Simulation summary

| Compound | Space group | Theory | Result |
|---|---|---|---|
| cubic perovskite Br<sub>3</sub>CsGe | - | r2SCAN+rVV10 | elastic tensor component C<sub>11</sub> 61.0 GPa; elastic tensor component C<sub>12</sub> 11.6 GPa; elastic tensor component C<sub>44</sub> 12.2 GPa |
| orthorhombic Ag<sub>2</sub>Br<sub>4</sub>Na | Imma, No. 74 | r2SCAN+rVV10 | ħω_p 1.98 eV; rms Fermi velocity ⟨v_F²⟩^(1/2) 2.56 ×10⁵ m/s; figure of merit ρ<sub>0λ</sub> 35.4 ×10⁻¹⁶ Ω m²; lowest free-carrier plasma energy 1.47 eV; largest principal plasma frequency 2.66 eV; ρλ along the most favorable axis 22.8 ×10⁻¹⁶ Ω m² |
| monoclinic Ce<sub>5</sub>P<sub>6</sub>Th | C2/m, No. 12 | DFT (r2SCAN) | magnetic polarization J 0.18 T; electron spin polarisation at ε<sub>F</sub> 64 % |
| orthorhombic BaN<sub>2</sub>V | Cmce, No. 64 | DFT (r2SCAN) | minimum V–N interatomic distance 1.82 Å; minimum Ba–N interatomic distance 2.75 Å |